r²SCAN predicts that interstitial Fe in 4H-SiC (P63mc) (4H polytype, neutral, 2 unpaired electrons) (remark: rough, as an atom is too loosely held to be harmonic) has a bond-stretching force constant k between Fe and its 5th through 6th closest Si atoms of 5.4 eV/Å².